rhombohedral LiO6SbSr3 [R-3c] by DFT-r2SCAN → 1D u_rms(Li) at 0 K 0.109 Å, 1D u_rms(Sr) at 0 K 0.039 Å, 1D u_rms(Sb) at 0 K 0.029 Å, 1D u_rms(O) at 0 K 0.061 Å